First-principles data

W [Im3̄m, No. 229], Si randomly substituted for W, defect-to-lattice-site ratio 6.0:100, frozen ions, orientationally averaged | r2SCAN + Kubo-Greenwood on PBEsol geometries (remark: not checked against measurements; spin-orbit coupling, which is left out, would probably raise it) | residual electrical resistivity: 69.9 uOhm cm | specific residual resistivity of the defects ρ0/c: 12 μΩ cm per % of sites
reaction Al(CH3CH(CH2)CH3)3I* → Al(CH3CH(CH2)CH3)2I* + CH3CH(CH2)CH3* on Al-terminated θ-CuAl2(001) | r2SCAN+rVV10//rev-vdW-DF2 (remark: the same calculation in rev-vdW-DF2 missed its lab check; only an estimate, as no saddle converged) | activation energy (Ea) relative to the adsorbed reactant state: 0.40 eV
silicon-doped tetragonal-phase HfO₂ (P42/nmc), doping level 6.25% of cation sites, Hf₃₀Si₂O₆₄ SQS supercell, one configuration, matched to the polar phase's (111) plane at -3% biaxial strain, own lowest-energy orientation | r2SCAN meta-GGA (remark: not checked against measurements; the tetragonal cell is distorted, and is tetragonal only on average) | average high-frequency dielectric constant ε∞: 4.55
gaseous 4-methylamino-3-penten-2-one (Hacnac), C atom (bonded to N and 2 C), molecule in isolation | r2SCAN ΔSCF on r2SCAN+rVV10 geometries | C 1s core-electron binding energy (CEBE) relative to vacuum after calibration to a single measured line: 291.77 eV | C 1s CLS relative to C coordinated to 4 H in an isolated CH₄ molecule: 0.93 eV | initial-state C 1s chemical shift referenced to C bonded to 4 H atoms in the free CH₄ molecule: 2.27 eV | electronic relaxation part of the carbon 1s XPS shift, referenced to C attached to 4 H in CH₄ vapour: -1.34 eV
a-InGaZnO (In:Ga:Zn = 1:3:6), O atom (bonded to 1 Ga and 2 Zn at 1.79 to 1.97 Å) (the higher in coupling of 2 such), pristine, quenched model 2 | HSE06 on r2SCAN geometries (remark: such values missed their lab check; a learned potential made the glass) | oxygen-17 quadrupolar coupling C_Q: 4.84 MHz
CH₃NCH(ads) → CH₃N(ads) + CH(ads) on Al₃Ti(110) with Al termination | RPBE//rev-vdW-DF2 (remark: not checked against measurements) | energy of reaction with all species adsorbed separately: -0.87 eV
dissociation of adsorbed Ru(CH₂CHCHCH₂) into Ru* and CH₂CHCHCH₂* on Ru(101̄5) | r2SCAN+rVV10//rev-vdW-DF2 (remark: the same calculation in rev-vdW-DF2 missed its lab check) | activation energy (Ea) relative to the adsorbed reactant state: 0.95 eV
WSi2 [I4/mmm], free-standing 0.68 nm thick (110) film, 3 atomic layers, with 5.6 O atoms/nm² adsorbed in an ordered layer on the top face, 300 K, current along [1-1-1] | PBEsol on rescaled r2SCAN geometries (remark: not checked against measurements) | G_ball/W (ΔEF = -0.2 eV): 7.43 G₀/nm | G_ball/W (ΔEF = -0.1 eV): 7.37 G₀/nm | G_ball/W (ΔEF = +0.1 eV): 4.59 G₀/nm | G_ball/W (ΔEF = +0.2 eV): 3.90 G₀/nm
gaseous CrI3, name: chromium triiodide | B2GP-PLYP-D3(BJ)//ωB97X-D3(BJ) (remark: not checked against measurements; spin-contaminated) | adiabatic ionization energy (rearranged cation): 9.10 eV | adiabatic electron affinity EA_ad: 3.79 eV
hexagonal MoSi₂(101̄1) slab with a layer of H adatoms on its Si-terminated surface, surface cell area 1.07 nm² | rev-vdW-DF2 | electron work function at a surface coverage of 11.2 nm⁻²: 4.70 eV | layer-averaged Bader charge of the adsorbates at a surface density of 11.2 nm⁻²: -0.53 e | electron work function at a surface coverage of 13.1 nm⁻²: 4.79 eV | layer-averaged Bader charge of the adsorbates at a surface density of 13.1 nm⁻²: -0.56 e | electron work function at a surface coverage of 15.0 nm⁻²: 4.68 eV | layer-averaged Bader charge of the adsorbates at a surface density of 15.0 nm⁻²: -0.55 e
gas-phase dissociation GaH3(SMe2) → GaH3 + Me2S | CCSD(T)//ωB97X-D3(BJ) (remark: not checked against measurements) | bond dissociation energy at 0 K: 0.73 eV
interstitial H near the interface of Si3N4 on Si(001), 2.1 Å into the Si from interface 1, bonded to 1 Si at charge +1, bonded to 1 Si at charge -1, Fermi level at the VBM of Si, against H2 molecules | r2SCAN meta-GGA (remark: one site in one model; not checked against measurements) | defect formation energy E_f for q = 0: 0.67 eV | defect formation energy E_f for q = -1: 1.73 eV
InGaZnO₄ quenched into the amorphous state at 3 K ps⁻¹, In atom (bonded to 5 O; to 6 O without the defect; 2.64 Å from the defect) at an O vacancy (charge 0; the missing O was bonded to 3 In and 1 Zn; nearest metals Zn at 1.7 Å, In at 1.8 Å, In at 2.6 Å, In at 3.1 Å and In at 3.3 Å) | LAK on r2SCAN geometries (remark: such values missed their lab check, which had only other elements; a learned potential made the glass) | ¹¹⁵In nuclear quadrupole coupling constant (C_Q): -108 MHz
zinc-blende CdTe [F-43m], interstitial H, charge +1, C3v symmetry, local vibrational mode: the 2nd highest of 2, a bend or wag of H across its bond to Te, 2-fold degenerate | PBEsol at r2SCAN's lattice | vibrational wavenumber in the harmonic approximation using a cell with 64 sites and a single k point: 341 1/cm
Ag₂CaGe₂ [I4/mmm, No. 139] | r2SCAN meta-GGA (remark: not checked against measurements) | squared Drude plasma frequency (ħω_p)² along a: 24.4 eV² | ħ²ω_p² (Drude, E ∥ c): 38.9 eV²
amorphous oxide of In and Zn in the atomic ratio 1:3, O atom (bonded to 1 In and 3 Zn; 3.14 Å from the defect) at an O vacancy holding one H (charge +1; as H on metal; the missing O was bonded to 4 Zn; nearest metals Zn at 1.7 Å, Zn at 2.0 Å, Zn at 2.4 Å, Zn at 2.6 Å and Zn at 3.4 Å) | LAK on r2SCAN geometries (remark: such values missed their lab check; a learned potential made the glass; includes a lasting rearrangement of the glass) | oxygen-17 quadrupolar coupling C_Q: -0.98 MHz
bare Mo(110) slab, reaction Mo(NMe2)4 → C8H23MoN4* + H* (by C-H scission; Mo(NMe2)4 = tetrakis(dimethylamido)molybdenum) at a full inhibitor layer of bis(dimethylamino)dimethylsilane (bound by SiMe2(NMe2)2 → SiC6H17N2* + ½ H2; 2.0 per nm²), 1.54 nm² supercell | optB88-vdW//r2SCAN+rVV10 (remark: not checked against measurements; its electronic state is in doubt; the inhibitors move aside, over an unknown barrier) | ΔE‡ (from the adsorbed state): 1.61 eV
W-site Ru in amorphous W₂C, averaged over sites | r2SCAN meta-GGA (remark: not checked against measurements; a learned potential made the glass) | ΔE_sub, reference: bulk Ru, bulk W: 0.08 eV
Ru₂Si [Pnma, No. 62], stoichiometric composition | RPBE + transition-state theory with r2SCAN vibrations (remark: the same calculation in r2SCAN missed its lab check on diffusion in compounds; a lower path may exist) | activation energy for net-transport (non-tracer) diffusion of Ru along the c axis at 300 °C: 3.02 eV | lg D of Ru parallel to c at 100 °C, mass-transport diffusivity rather than tracer diffusivity, D in cm² s⁻¹: -41.9 | lg D of Ru parallel to c at 300 °C, mass-transport diffusivity rather than tracer diffusivity, D in cm² s⁻¹: -27.6 | lg D of Ru parallel to c at 400 °C, mass-transport diffusivity rather than tracer diffusivity, D in cm² s⁻¹: -23.7
gaseous cyclo[C(CH3)(SiI3)CHCHCHCH], partial pressure 10 Pa in 100 Pa of N₂ | unimolecular rate theory on CCSD(T)//PBE0-D3(BJ) (remark: the same calculation in ωB97M-V missed its lab check on main-group rates; faster routes may be missing) | upper-limit log10 k_tot (k_tot in s⁻¹), single-step unimolecular dissociation, all channels, 100 °C: -18.1 | upper-limit log10 k_tot (k_tot in s⁻¹), single-step unimolecular dissociation, all channels, 200 °C: -9.8 | upper-limit log10 k_tot (k_tot in s⁻¹), single-step unimolecular dissociation, all channels, 300 °C: -4.5 | upper-limit log10 k_tot (k_tot in s⁻¹), single-step unimolecular dissociation, all channels, 400 °C: -0.8 | temperature giving an upper bound of 0.01 s⁻¹ on the total first-order rate constant for one-step unimolecular decomposition: 365 °C
bixbyite In₂O₃ [Ia3̄, No. 206], Li-on-In substitution, In site with 6 O ligands, mean bond length 2.19 Å, net spin moment 1 μB when the charge is +1 and 0 μB when it is 0 | HSE06 + one-dimensional multiphonon theory (remark: the same atoms are lower as another defect; the carrier changes its orbital on the way; other routes probably dominate; depends on where the coupling is taken; such values missed their lab check badly, and real capture can be far faster) | direct nonradiative multiphonon electron capture cross section at T = 300 K, initial charge state +1: 4.9e-17 cm² | direct nonradiative multiphonon electron capture cross section at T = 150 K, initial charge state +1: 1.6e-17 cm² | direct nonradiative multiphonon electron capture cross section at T = 450 K, initial charge state +1: 1.2e-16 cm² | electron capture coefficient Cn at 300 K by direct multiphonon capture, initial charge state +1: 1.2e-09 cm³/s | apparent activation energy for thermally activated electron capture, from σn(T) near 300 K, capture at charge +1: 0.05 eV
rutile O₂Sn | DFT (PBEsol) (remark: this method missed its lab check) | theoretical energy band gap: 0.92 eV; vs experiment: band gap = 3.5 eV (n-type electrode)
SiH3 adsorbed on Ir(111) precovered with 1.9 acac per nm², 1.61 nm² cell, acac: acetylacetonate | optB88-vdW//rev-vdW-DF2 (remark: the same calculation in rev-vdW-DF2 missed its lab check on clean surfaces; a bond is so stretched that an adsorbate may be little more than its pieces) | formation energy relative to SiH₄(g) and H₂(g): -1.88 eV
gas-phase dissociative ionization e⁻ + AsH(NHMe)2 → As(NHMe)2⁺ + H + 2 e⁻ | B2GP-PLYP-D3(BJ)//ωB97X-D3(BJ) (remark: not checked against measurements) | 0 K thermochemical threshold energy: 8.66 eV